DFT results

1. IrRuGe in P6̄2m: rev-vdW-DF2 formation energy 0.15 eV/atom
2. HfMoS₂Te₂ in P3̄m1: r²SCAN+rVV10 (remark: doubtful: it relaxed to a cell whose proportions differ from the given one's by over 8%) formation energy -0.68 eV/atom
3. CaMg2Cu3 in P4/mmm: rMS-RPBEl formation energy -0.02 eV/atom
4. SrBi₂ZrO₆ in R3: TM formation energy -2.30 eV/atom
5. BeHg₃Te₄ in I4̄2m: r2SCAN meta-GGA formation energy -0.25 eV/atom
6. Nb2MoS5Se in Cm: r2SCAN meta-GGA (remark: doubtful: it includes the strain energy of another functional's geometry) formation energy -1.11 eV/atom
7. Sr₂Bi₂O₂S₃ in C2/m: r²SCAN+rVV10 formation energy -1.79 eV/atom
8. RbCdBiF₆ in P312: r2SCAN meta-GGA formation energy -2.60 eV/atom
9. boron monoselenide in Fm3̄m: HSE06 hybrid DFT (remark: doubtful: it includes the strain energy of another functional's geometry) formation energy 1.03 eV/atom
10. LaScO2 in R-3m: HSE06 hybrid DFT formation energy -2.96 eV/atom
11. Ti₄WZn₃ in P4/mmm: DFT-LDA (remark: doubtful: it includes the strain energy of another functional's geometry) formation energy -0.18 eV/atom
12. GaGeO₃ in P3̄1m: HSE06 hybrid DFT (remark: doubtful: it includes the strain energy of another functional's geometry) formation energy -1.70 eV/atom
13. TaAu in P4/mmm, 3 + 3 superlattice: DFT-LDA formation energy -0.13 eV/atom
14. zinc silicon arsenide in R3m: PET-OMat-S (machine-learned potential) formation energy -0.10 eV/atom; vs measured: ZnSiAs2 (I-42d): formation enthalpy -92.9 kJ/mol
15. Cr₂TiNbHf₂N₆ in C2: DFT-LDA (remark: doubtful: it includes the strain energy of another functional's geometry) formation energy -1.49 eV/atom
16. Ba₄Zn₃AgGe₄ in I4̄2m: DFT-LDA (remark: doubtful: it includes the strain energy of another functional's geometry) formation energy -0.47 eV/atom